Q: What does HSE06 on r2SCAN geometries (VASP) give for substitutional V on the C site at the (111) intrinsic stacking fault in carbon in Fd-3m (charge +1) (remark: not checked against measurements; a lower structure may be missing)?
A: The segregation energy at the site closest to the fault plane (negative = bound) is -0.465 eV.

Q: What does binary-encounter-Bethe (BEB) theory on G0W0 levels//ωB97X-D3(BJ) give for gaseous GeH3(NiPr2) (name: (diisopropylamino)germane) (remark: not checked against measurements)?
A: The electron-impact ionization rate constant (Maxwellian EEDF, Te = 2 eV) is 6.4e-16 m³/s, the electron-impact ionization rate constant (Maxwellian EEDF, Te = 3 eV) is 5e-15 m³/s, the electron-impact ionization rate constant (Maxwellian EEDF, Te = 5 eV) is 3.3e-14 m³/s and the electron-impact ionization rate constant (Maxwellian EEDF, Te = 10 eV) is 1.7e-13 m³/s.